First-principles data

gaseous Pt(CO)2(CNMe), name: dicarbonyl(methyl isocyanide)platinum
functional: ωB97M-V//ωB97X-D3(BJ)
Pt 5d character of the orbital vacated on vertical ionization: 53 %
C 2s character of the orbital vacated on vertical ionization: 14 %
C 2p character of the orbital vacated on vertical ionization: 13 %
N 2p character of the orbital vacated on vertical ionization: 8 %
O 2p character of the orbital vacated on vertical ionization: 6 %
contribution from outside the free atoms' occupied shells to the orbital emptied by vertical ionisation: 5 %

gaseous Pt(CO)3(PH3), name: tricarbonyl(phosphine)platinum
functional: ωB97M-V//ωB97X-D3(BJ)
Pt 5d character of the orbital vacated on vertical ionization: 41 %
P 3p character of the orbital vacated on vertical ionization: 22 %
C 2p character of the orbital vacated on vertical ionization: 13 %
O 2p character of the orbital vacated on vertical ionization: 9 %
P 3s character of the orbital vacated on vertical ionization: 6 %
hole-orbital RMS radius (vertical ionisation): 1.9 Å

gaseous Pt(OAc)2, name: bis(acetato)platinum
functional: ωB97M-V//ωB97X-D3(BJ)
Pt 5d character of the orbital vacated on vertical ionization: 78 %
O 2p character of the orbital vacated on vertical ionization: 21 %
hole-orbital RMS radius (vertical ionisation): 1.3 Å

gaseous Pt(CO)2, name: dicarbonylplatinum
functional: ωB97M-V//ωB97X-D3(BJ)
Pt 5d character of the orbital vacated on vertical ionization: 53 %
Pt 6s character of the orbital vacated on vertical ionization: 40 %
C 2p character of the orbital vacated on vertical ionization: 4 %
hole-orbital RMS radius (vertical ionisation): 1.4 Å